First-principles data

Within r2SCAN, tetragonal Ni4Zn5 (I4/mmm, #139) is found to have a spectral position of the reflectivity minimum of 400 nm and a reflectance at the dip of 43 %.